Simulation summary

Q: What does harmonic transition-state theory on optB88-vdW//rev-vdW-DF2 give for the reaction Si2H6* → 2 SiH3* on Ni/Si-terminated NiSi(111) precovered with 1.9 Me-amd per nm² (1.54 nm² cell, Me-amd: N,N'-dimethylacetamidinate) (remark: the same calculation in rev-vdW-DF2 missed its lab check on clean surfaces' barriers; the layer rearranges into a higher form than its reference, and a lower one may exist; the search may have missed a lower arrangement of the layer; the barrier may be far too high, as the top wasn't joined to the reactant; getting through the layer probably has a higher barrier; no saddle, as the path falls straight to the products)?
A: The log10 of the reverse rate coefficient in s⁻¹ per surface site at 300 °C, for unit coverages of the reacting species is -2.9.